Computed values

Within HSE06 ΔSCF on r2SCAN+rVV10 geometries, a Cl atom (bonded to 2 Al of the surface) of reacted Si2Cl6 (split into Cl4Si2 (on Al and N) and 2 × Cl (on Al)) on bare AlN(10-10) (coverage 1.08 per nm²) (remark: not checked against measurements; other products may be lower) is found to have an E_B(Cl 2p3/2) − E_B(Cl 2p3/2, Cl bonded to Si in Si2Cl6 gas) of -2.07 eV.
A Cl atom (in Cl4Hf; bonded to Hf, and to Zn of the surface) of reacted HfCl4 (turned into Cl4H2HfS (with H2S from the slab, on S and Zn)) on zinc-blende ZnS(110) with one H2S per top-layer Zn, one third dissociated to SH + H (coverage 0.82 per nm²) was studied in HSE06 ΔSCF on r2SCAN+rVV10 geometries (remark: not checked against measurements; the surface is metastable, as it has a lower form; other products may be lower), where its E_B(Cl 2p3/2) − E_B(Cl 2p3/2, Cl bonded to Hf in HfCl4 gas) equals -2.54 eV.
A Cl atom (bonded to Hf; one of 4 alike) of intact adsorbed HfCl4 on Ge(100)-(2×1), with one OH and one H on each dimer, and every OH on the same side of the row (coverage 0.78 per nm²) was studied in PBEsol ΔSCF on r2SCAN+rVV10 geometries (remark: not checked against measurements; at best metastable, as a reacted form is lower), where its E_B(Cl 2p3/2) − E_B(Cl 2p3/2, Cl bonded to Hf in HfCl4 gas) equals -3.09 eV.
A Cl atom (bonded to 2 In of the surface) of reacted TiCl4 (split into Cl3Ti (on In and O) and Cl (on In)) on bare (111) slab of bixbyite-phase In2O3 (coverage 0.56 per nm²) was studied in HSE06 ΔSCF on r2SCAN+rVV10 geometries (remark: not checked against measurements; other products may be lower), where its E_B(Cl 2p3/2) − E_B(Cl 2p3/2, Cl bonded to Ti in TiCl4 gas) equals -2.56 eV.
A Cl atom (in BCl2; bonded to B; one of 2 alike) of reacted BCl3 (split into BCl2 (on O) and CH3Cl (with CH3 from the slab, with no bond to the surface)) on OCH3-terminated α-cristobalite SiO2(101) (4.9 OCH3/nm²) (coverage 0.61 per nm²) was studied in HSE06 ΔSCF on r2SCAN+rVV10 geometries (remark: not checked against measurements; other products may be lower), where its E_B(Cl 2p3/2) − E_B(Cl 2p3/2, Cl bonded to B in BCl3 gas) equals -2.09 eV.
Within r2SCAN ΔSCF on r2SCAN+rVV10 geometries, a Cl atom (in Cl4Ta; bonded to Ta, and to 2 Co of the surface; one of 2 alike) of the adsorbed product of the step TaCl5 → TaCl4* + Cl* on uncovered (0001) face of cobalt (coverage 1.19 per nm²) (remark: not checked against measurements; the product may have lower forms) is found to have a ΔE_B(Cl 2p3/2) + Φ(adsorbate-free surface), relative to the average over 5 Cl bonded to Ta in gaseous TaCl5 of -1.93 eV, an initial-state part of the Cl 2p3/2 shift (relative to Cl bonded to Ta in gaseous TaCl5, a mean over 5 such atoms, after adding the adsorbate-free surface's work function) of 0.52 eV and a final-state (screening) part of the Cl 2p3/2 shift (relative to Cl bonded to Ta in gaseous TaCl5, a mean over 5 such atoms, after adding the adsorbate-free surface's work function) of -2.45 eV.
A Cl atom (bonded to Nb, and to Hf of the surface; Cl-Nb 2.58 Å, Cl-surface Hf 2.81 Å) of intact adsorbed NbCl5 on hydroxylated monoclinic HfO2(-111), with 2.3 terminal OH and 2.3 bridging OH per nm² (coverage 0.76 per nm²) was studied in r2SCAN ΔSCF on r2SCAN+rVV10 geometries (remark: not checked against measurements; a bond of the surface opens), where its Cl 2p3/2 core-level shift vs. the mean of the 5 Cl atoms bonded to Nb in gas-phase NbCl5 equals -2.15 eV, its Cl 2p3/2 CLS, initial-state component, relative to Cl bonded to Nb in NbCl5(g), 5-atom mean equals -1.15 eV and its screening-induced part of the Cl 2p3/2 core-level shift relative to the average of 5 Cl atoms bonded to Nb in free NbCl5 molecules equals -1.00 eV.
A Cl atom (bonded to 3 Pt of the surface) of the adsorbed product of the step SiH2Cl2 → SiH2Cl* + Cl* on uncovered (111) face of platinum (coverage 0.94 per nm²) was studied in r2SCAN ΔSCF on r2SCAN+rVV10 geometries (remark: not checked against measurements; the program warned about the relaxation's electronic state; the product may have lower forms), where its BE(Cl 2p3/2) + Φ(adsorbate-free surface) − BE(Cl 2p3/2, Cl bonded to Si in SiH2Cl2 gas) equals -2.26 eV, its Cl 2p3/2 BE shift, initial-state part (adsorbate-free surface WF added, reference: Cl bonded to Si in gas-phase SiH2Cl2) equals 1.68 eV and its electronic relaxation part of the work-function-corrected chlorine 2p3/2 XPS shift vs. Cl attached to Si in SiH2Cl2 vapour (Φ of the adsorbate-free surface added) equals -3.94 eV.
Within RPBE ΔSCF on r2SCAN+rVV10 geometries, a Cl atom (in Cl2Ge; bonded to Ge, and to Ta of the surface; one of 2 alike) of reacted GeCl4 (split into Cl2Ge (on Ta) and 2 × Cl (on Ta)) on bare cubic TaN(100), distorted (coverage 0.65 per nm²) (remark: not checked against measurements; the thin slab distorts; the surface is metastable, as it has a lower form; the slab is probably too thin, so it may be 0.4 eV off; other products may be lower) is found to have a BE(Cl 2p3/2) + Φ(adsorbate-free surface) − BE(Cl 2p3/2, Cl bonded to Ge in GeCl4 gas) of -4.31 eV.
Within r2SCAN ΔSCF on r2SCAN+rVV10 geometries, a Cl atom (bonded to Mo; Cl-Mo 2.28 Å) of intact adsorbed MoOCl4 on clean (-111) face of ZrO2 in the monoclinic phase (coverage 0.75 per nm²) (remark: not checked against measurements; partly dissociated, with a bond stretched by over 18%) is found to have an E_B(Cl 2p3/2) − E_B(Cl 2p3/2, Cl bonded to Mo in MoOCl4 gas) of -1.70 eV, a Cl 2p3/2 binding-energy shift excluding final-state relaxation, relative to Cl bound to Mo in gaseous MoOCl4 of -0.64 eV and an electronic relaxation part of the chlorine 2p3/2 XPS shift, referenced to Cl attached to Mo in MoOCl4 vapour of -1.06 eV.
A Cl atom (bonded to Zr; one of 4 alike) of intact adsorbed ZrCl4 on β-Si3N4(0001):F,NH (6.0 and 6.0 nm⁻²) (coverage 0.67 per nm²) was studied in r2SCAN ΔSCF on r2SCAN+rVV10 geometries (remark: not checked against measurements), where its E_B(Cl 2p3/2) − E_B(Cl 2p3/2, Cl bonded to Zr in ZrCl4 gas) equals -1.38 eV, its Cl 2p3/2 binding-energy shift excluding final-state relaxation, relative to Cl bound to Zr in gaseous ZrCl4 equals -0.50 eV and its electronic relaxation part of the chlorine 2p3/2 XPS shift, referenced to Cl attached to Zr in ZrCl4 vapour equals -0.88 eV.
Within RPBE ΔSCF on r2SCAN+rVV10 geometries, a Cl atom (bonded to Si, and to W of the surface; one of 3 alike) of intact adsorbed SiCl4 on uncovered (110) face of tungsten (coverage 0.88 per nm²) (remark: not checked against measurements; at best metastable, as a reacted form is lower) is found to have a BE(Cl 2p3/2) + Φ(adsorbate-free surface) − BE(Cl 2p3/2, Cl bonded to Si in SiCl4 gas) of -1.29 eV.
A Cl atom (bonded to Ta; Cl-Ta 2.26 Å; one of 2 alike) of intact adsorbed TaCl5 on Mo(110) slab with a p(2×1) array of O adatoms in threefold-coordinated hollows (½ monolayer) (coverage 0.89 per nm²) was studied in r2SCAN ΔSCF on r2SCAN+rVV10 geometries (remark: not checked against measurements; at best metastable, as a reacted form is lower), where its ΔE_B(Cl 2p3/2) + Φ(adsorbate-free surface), relative to the average over 5 Cl bonded to Ta in gaseous TaCl5 equals -1.96 eV, its initial-state part of the Cl 2p3/2 shift (relative to Cl bonded to Ta in gaseous TaCl5, a mean over 5 such atoms, after adding the adsorbate-free surface's work function) equals 0.36 eV and its final-state (screening) part of the Cl 2p3/2 shift (relative to Cl bonded to Ta in gaseous TaCl5, a mean over 5 such atoms, after adding the adsorbate-free surface's work function) equals -2.32 eV.
Within HSE06 ΔSCF on r2SCAN+rVV10 geometries, a Cl atom (bonded to 2 Ga of the surface) of reacted TaCl5 (split into Cl4Ta (on Ga and O) and Cl (on Ga)) on clean (010) surface of β-Ga2O3 (coverage 0.73 per nm²) (remark: not checked against measurements; the surface is metastable, as it has a lower form; other products may be lower) is found to have a Cl 2p3/2 core-level shift vs. the mean of the 5 Cl atoms bonded to Ta in gas-phase TaCl5 of -0.47 eV.
A Cl atom (bonded to Cl, and to Ti of the surface) of intact adsorbed Cl2 on clean (101)-oriented anatase-type TiO2 surface (coverage 0.86 per nm²) was studied in HSE06 ΔSCF on r2SCAN+rVV10 geometries (remark: not checked against measurements; less sure, as electrons probably drifted into a level that the hole pulls down), where its Cl 2p3/2 core-level shift with respect to Cl bound to another Cl in gaseous Cl2 equals -0.93 eV.
Within PBEsol ΔSCF on r2SCAN+rVV10 geometries, a Cl atom (bonded to W, and to Al of the surface; Cl-W 2.43 Å, Cl-surface Al 2.34 Å; one of 2 alike) of intact adsorbed WOCl4 on pristine NiAl(110) (coverage 1.08 per nm²) (remark: not checked against measurements; partly dissociated, with a bond stretched by over 18%) is found to have a BE(Cl 2p3/2) + Φ(adsorbate-free surface) − BE(Cl 2p3/2, Cl bonded to W in WOCl4 gas) of -2.20 eV.
Within PBEsol ΔSCF on r2SCAN+rVV10 geometries, a Cl atom (in Cl4Si2; bonded to Si, and to Cu of the surface) of reacted Si2Cl6 (split into Cl4Si2 (on Cu and O) and 2 × Cl (on Cu)) on pristine Cu2O(111) (coverage 0.81 per nm²) (remark: not checked against measurements; another termination may be more stable; the surface is metastable, as it has a lower form; other products may be lower) is found to have an E_B(Cl 2p3/2) − E_B(Cl 2p3/2, Cl bonded to Si in Si2Cl6 gas) of -1.32 eV.
A Cl atom (bonded to Zr, and to Cu of the surface; one of 4 alike) of intact adsorbed ZrCl4 on uncovered (100) face of copper (coverage 0.99 per nm²) was studied in RPBE ΔSCF on r2SCAN+rVV10 geometries (remark: not checked against measurements), where its BE(Cl 2p3/2) + Φ(adsorbate-free surface) − BE(Cl 2p3/2, Cl bonded to Zr in ZrCl4 gas) equals -2.88 eV.
Within HSE06 ΔSCF on r2SCAN+rVV10 geometries, a Cl atom (in BCl2; bonded to B, and to Si of the surface) of reacted BCl3 (split into BCl2 (on C and Si) and Cl (on Si)) on bare 4H-polytype SiC(11-20) (coverage 0.93 per nm²) (remark: not checked against measurements; other products may be lower) is found to have an E_B(Cl 2p3/2) − E_B(Cl 2p3/2, Cl bonded to B in BCl3 gas) of -0.59 eV.
A Cl atom (in AlCl2; bonded to Al; Cl-Al 2.16 Å) of reacted AlCl3 (split into AlCl2 (on F and O) and Cl (on Zn)) on ZnO(10-10) (wurtzite), fluorinated, 11.9 F per square nanometre (coverage 0.75 per nm²) was studied in r2SCAN ΔSCF on r2SCAN+rVV10 geometries (remark: not checked against measurements; the surface is metastable, as it has a lower form; other products may be lower), where its E_B(Cl 2p3/2) − E_B(Cl 2p3/2, Cl bonded to Al in AlCl3 gas) equals -0.89 eV, its Cl 2p3/2 binding-energy shift excluding final-state relaxation, relative to Cl bound to Al in gaseous AlCl3 equals 0.49 eV and its electronic relaxation part of the chlorine 2p3/2 XPS shift, referenced to Cl attached to Al in AlCl3 vapour equals -1.38 eV.
A Cl atom (in Cl4W; bonded to W, and to Ni of the surface; Cl-W 2.31 Å, Cl-surface Ni 2.29 Å) of reacted WCl5 (split into Cl4W (on Ni and Si) and Cl (on Si)) on bare NiSi(010), in the setting Pnma, whose b is the shortest axis (coverage 0.89 per nm²) was studied in RPBE ΔSCF on r2SCAN+rVV10 geometries (remark: not checked against measurements; the thin slab distorts; the surface is metastable, as it has a lower form; other products may be lower), where its BE(Cl 2p3/2) + Φ(adsorbate-free surface) − BE(Cl 2p3/2, Cl bonded to H in HCl gas) equals -3.72 eV.
A Cl atom (bonded to Hf; one of 2 alike) of intact adsorbed HfCl4 on pristine In0.5Ga0.5As(110) (coverage 0.69 per nm²) was studied in r2SCAN ΔSCF on r2SCAN+rVV10 geometries (remark: not checked against measurements; the alloy is an ordered stand-in), where its E_B(Cl 2p3/2) − E_B(Cl 2p3/2, Cl bonded to Hf in HfCl4 gas) equals -2.53 eV, its Cl 2p3/2 binding-energy shift excluding final-state relaxation, relative to Cl bound to Hf in gaseous HfCl4 equals -0.72 eV and its electronic relaxation part of the chlorine 2p3/2 XPS shift, referenced to Cl attached to Hf in HfCl4 vapour equals -1.81 eV.
Within r2SCAN ΔSCF on r2SCAN+rVV10 geometries, a Cl atom (bonded to P) of intact adsorbed PCl3 on bare Ru(0001) (coverage 0.99 per nm²) (remark: not checked against measurements; at best metastable, as a reacted form is lower) is found to have a BE(Cl 2p3/2) + Φ(adsorbate-free surface) − BE(Cl 2p3/2, Cl bonded to P in PCl3 gas) of -2.25 eV, a Cl 2p3/2 BE shift, initial-state part (adsorbate-free surface WF added, reference: Cl bonded to P in gas-phase PCl3) of 0.53 eV and an electronic relaxation part of the work-function-corrected chlorine 2p3/2 XPS shift vs. Cl attached to P in PCl3 vapour (Φ of the adsorbate-free surface added) of -2.78 eV.
Within RPBE ΔSCF on r2SCAN+rVV10 geometries, a Cl atom (bonded to 3 Rh of the surface) of the adsorbed product of the step SiCl4 → SiCl3* + Cl* on uncovered (111) face of rhodium (coverage 1.01 per nm²) (remark: not checked against measurements; the product may have lower forms) is found to have a BE(Cl 2p3/2) + Φ(adsorbate-free surface) − BE(Cl 2p3/2, Cl bonded to Si in SiCl4 gas) of -3.00 eV.
A Cl atom (bonded to 3 Ta of the surface) of the adsorbed product of the step HfCl4 → HfCl3* + Cl* on bare Ta(110) (coverage 0.81 per nm²) was studied in RPBE ΔSCF on r2SCAN+rVV10 geometries (remark: not checked against measurements; the product may have lower forms), where its BE(Cl 2p3/2) + Φ(adsorbate-free surface) − BE(Cl 2p3/2, Cl bonded to Hf in HfCl4 gas) equals -1.63 eV.
Within HSE06 ΔSCF on r2SCAN+rVV10 geometries, a Cl atom (in CH3AlCl; bonded to Al, and to Ga of the surface) of reacted AlMe2Cl (split into CH3AlCl (on Ga and N) and CH3 (on Ga)) on bare GaN(10-10) (coverage 1.01 per nm²) (remark: not checked against measurements; other products may be lower) is found to have a core-level Cl 2p3/2 binding-energy shift relative to Cl bonded to Al in gaseous AlMe2Cl of -0.90 eV.